Calculated properties

Ba2B2O5 in P21/c
functional: r2SCAN
computed smallest valence-to-conduction band separation at the same k-point: 4.66 eV

CsAgPSe3 in P21/c, at 300 K
functional: r2SCAN+rVV10
size of cubic forces relative to harmonic forces in per cent for classical thermal motion: 20
percentage contribution of four-phonon processes to the scattering of heat-carrying phonons: 23
100 × κC/(κP + κC): 32